Simulation summary

ScSe5 (space group Cmcm) by r2SCAN+D3(BJ) → cell volume per atom 25.7 A^3/atom
MnPtNi4 (space group P2/m) by HSE06 → cell volume per atom 12.6 A^3/atom
ordered CoAl0.5Ga1.5 (space group Pn-3m) by PET-OMat-S (machine-learned potential) → cell volume per atom 15.2 A^3/atom
Ti4CoCu3 (space group I4mm) by r²SCAN → cell volume per atom 13.8 A^3/atom